Computed values

crystal  space group  case  theory  remark  result
the gas-phase dissociative ionization e⁻ + BCl2(NSi2H6) → BCl(NSi2H6) + Cl⁺ + 2 e⁻  -  -  CCSD(T)//ωB97X-D3(BJ)  not checked against measurements  thermochemical threshold energy at 0 K 18.00 eV
the gas-phase dissociative ionization e⁻ + SiCl2(NH3) → SiCl2 + NH3⁺ + 2 e⁻  -  -  B2GP-PLYP-D3(BJ)//ωB97X-D3(BJ)  not checked against measurements  thermochemical threshold energy at 0 K 10.91 eV
gas-phase reaction SnH3(OMe) → SnH3 + OMe  -  -  ωB97M-V//PBE0-D3(BJ)  not checked against measurements  bond dissociation enthalpy at 298 K 314.4 kJ/mol; Gibbs energy of reaction at 298 K and 1 bar 269 kJ/mol; Gibbs energy of reaction at 500 K and 1 bar 238 kJ/mol; Gibbs energy of reaction at 700 K and 1 bar 207 kJ/mol
NH2/H-terminated AlN(10-10) (one NH2 on each top-layer Al, one H on each top-layer N)  -  surface N atom (bonded to 2 H and Al, and to Al of the adsorbate; donating 2 H bonds to N; level with the adsorbate-free surface's top heavy atom) beside the adsorbed product of the step N-AlMe2* + NH3 → N-AlMe(NH2)* + CH4 (earlier: AlMe3 monomer binds at N-H and loses Me as CH4), surface coverage 1.08 nm⁻²  r2SCAN on r2SCAN+rVV10 geometries  the product may have lower forms  Bader charge of N (ground state) -1.75 e; Bader charge of N (with the core hole, counting its charge) -1.49 e
reduced-density amorphous InGaZnO4 (ρ = 5.53 g cm⁻³)  -  O atom (bonded to 1 In, 1 Ga and 1 Zn; 3.77 Å from the defect) at an O vacancy (charge +2; the missing O was bonded to 3 In and 1 Ga; nearest metals Ga at 2.1 Å, In at 2.4 Å, In at 2.4 Å, In at 2.6 Å and In at 3.1 Å)  HSE06 on r2SCAN geometries  such values missed their lab check; a learned potential made the glass  quadrupole coupling C_Q of ¹⁷O 5.71 MHz
polar Pca2₁ ZrO2 containing Sr on 6.25% of cation sites together with compensating O-site vacancies on 3.12% of O sites  -  (001) film, +2% epitaxial strain, one Zr30Sr2O62 SQS supercell  r2SCAN+rVV10  not checked against measurements  mean static permittivity (at fixed strain) 28.3; static permittivity normal to the film (at fixed strain) 30.9; mean optical permittivity 4.91; static permittivity along the long axis a (at fixed strain) 24.0; static permittivity along b (at fixed strain) 29.9; static permittivity along the polar axis c (at fixed strain) 30.9
monoclinic ZrO2  P21/c  N on O's site next to Si on Zr's site, charge -1, on the O site with 4 Zr at 2.15 to 2.27 Å, atom: N with 1 Si at 1.75 Å and 3 Zr at 2.25 to 2.34 Å, part of the defect  PBEsol ΔSCF on r2SCAN geometries  such values missed their lab check  core-level N 1s binding-energy shift (relative to N on O's site at charge -1) 0.53 eV
clean W(110) vs. amorphous SiO2 with 4.1 OH/nm²  -  initial uptake of MoOCl4 after the inhibitor acetylacetone (enol) (100 Pa; a full layer wherever it stays), under 10 Pa of precursor  transition-state theory on r2SCAN+rVV10 (no better than guessing on published processes)  this method missed its lab check on sticking probabilities; first steps on ideal surfaces, not a film's selectivity; one patch of a glass that a learned potential made; the limits are for a further step that takes 1 s or no time; the slab has a lower form; this approach missed its lab check on selectivity; uptake on W(110) is rough  lower limit of log10 of the uptake rate on W(110) over that on SiO2 (250 °C) -2.8; lower limit of log10 of the uptake rate on W(110) over that on SiO2 (400 °C) -5.4; lower limit of log10 of the uptake rate on W(110) over that on SiO2 (550 °C) -6.8; upper limit of log10 of the uptake rate on W(110) over that on SiO2 (250 °C) 1.2; upper limit of log10 of the uptake rate on W(110) over that on SiO2 (400 °C) 1.8; upper limit of log10 of the uptake rate on W(110) over that on SiO2 (550 °C) 2.3